## MgGeO3 in R32
mBJ results
mean electron effective mass: 0.40 m_e